r2SCAN+rVV10 gives the band of the O-H stretch of weakly hydrogen-bonded OH bonded to Si (one mode per cell) at the reacting site after the step O-H* + SiMe3Cl → O-SiMe2Cl* + CH4 on SiO₂ (amorphous, surface OH: 4.1 nm⁻²) (1.5 nm² cell) (remark: one small patch, and a learned potential made the glass; the product may have lower forms) a mean internuclear distance r of the bonds taking part in the stretch of 0.972 Å, an axial component of the bond's Cartesian interatomic force constant of 44.1 eV/Å² and a H···Cl hydrogen bond distance of 2.22 Å.

scalar-relativistic LDA predicts that a free pair of neutral barium and osmium atoms (lowest electronic state found, head-on collision, by centre-of-mass energy) (remark: not checked against measurements; lacks spin-orbit coupling, which matters here) has a r_min at 1 eV of 1.825 Å, a r_min at 3 eV of 1.766 Å, a r_min at 10 eV of 1.647 Å, a r_min at 30 eV of 1.476 Å and a r_min at 100 eV of 1.242 Å.

HSE06 hybrid DFT gives B/Y co-substituted wurtzite AlN with cation-site fractions of 12.5% B and 12.5% Y (stress-free, one quasi-random Al36B6Y6N48 cell, single domain) (remark: the same calculation in r2SCAN+rVV10 missed its lab check) a piezoelectric modulus d33 of 9.8 pm/V, a piezoelectric modulus d31 of -4.3 pm/V, a piezoelectric modulus d15 of -4.8 pm/V and a d33,f (clamped film, along c) of 6.04 pm/V.

PBE0-D3(BJ) gives the gas-phase reaction IrHF2 → IrF + HF (remark: not checked against measurements; the saddle lies below the separated products) a one-step enthalpy of the transition state relative to the reactants at 298 K of 150.6 kJ mol⁻¹ and a ΔS‡ (298 K, 1 bar), one step of 4 J/(mol K).

RPBE//rev-vdW-DF2 predicts that N2H4 adsorbed on Mo(110) precovered with 3.6 Br per nm² (1.12 nm² cell) (remark: the same calculation in rev-vdW-DF2 missed its lab check on clean surfaces) has an adsorbate binding energy (negative = attractive) of -0.82 eV and a ΔE_ads relative to the clean surface (positive = weaker adsorption) of 0.09 eV.

r2SCAN+rVV10//rev-vdW-DF2 predicts that Ta(CH₃)₂Cl₂ adsorbate on Al₃Ta(110), Al-terminated (remark: the same calculation in rev-vdW-DF2 missed its lab check) has a formation energy referenced to solid Ta and gas-phase CH₄, HCl and H₂ of -2.06 eV.

ωB97M-V//ωB97X-D3(BJ) gives the vapor-phase elimination of atomic Cl from SiHF₂Cl to give SiHF₂ (remark: not checked against measurements) a BDE(0 K) of 5.07 eV.

HSE06-D3//r2SCAN+rVV10 gives atomic H adsorbed on chlorinated monoclinic HfO2(-111), with 2.3 terminal Cl and 6.9 bridging Cl per nm² (coverage 0.76 per nm²) (remark: not checked against measurements) an electronic adsorption energy ΔE_ads, exothermic negative of -0.79 eV and an E(adsorbate/surface) − E(surface) − ½E(H₂) of 1.47 eV.

r2SCAN+rVV10 gives a surface Si atom (bonded to 3 Si, and to Zr of the adsorbate; 0.2 Å below the adsorbate-free surface's top heavy atom; one of 2 alike) beside reacted ZrCl4 (split into Cl2Zr (on Si) and 2 × Cl (on Si)) on clean Si(100)-p(2×2) surface with asymmetric dimers (coverage 0.85 per nm²) (remark: other products may be lower) a min. Si-Si bond distance of 2.37 Å, a d_max(Si–Si) of 2.43 Å and a d(Si–Zr_ads) of 2.66 Å.

r2SCAN meta-GGA gives interstitial N at the coincidence interface of RhAl(110) with O-terminated α-quartz SiO2(0001) (most stable interstitial site, one solute atom per 1.25 nm², matched at 10:6 surface cells, rotated by 0°, SiO2 strained by 0.9% and -1.1%) (remark: not checked against measurements; an idealized interface, with no sites tried inside the SiO2; the partner has distorted) a solute segregation energy from a bulk interstitial position in RhAl (negative for binding) of -3.23 eV.

harmonic transition-state theory on RPBE//rev-vdW-DF2 predicts that the surface step IrF₆* + AlCl₃* → IrF₅* + AlCl₃F* on the Al/Ir-terminated (110) face of IrAl (remark: the surface itself rearranges; only an estimate, as no saddle converged) has a base-10 logarithm of the per-site forward rate constant in s⁻¹ at 200 °C and unit coverages of 4.6, a base-10 logarithm of the per-site forward rate constant in s⁻¹ at 300 °C and unit coverages of 5.9 and a base-10 logarithm of the per-site forward rate constant in s⁻¹ at 400 °C and unit coverages of 6.8.

r2SCAN-D4//ωB97X-D3(BJ) gives the post-reaction complex of the abstraction TiBr₄ + CH₃ → TiBr₃ + CH₃Br in the gas phase (doublet) (remark: not checked against measurements) an enthalpy minus the summed enthalpies of the isolated reactants, all at 298 K of 4.3 kJ mol⁻¹.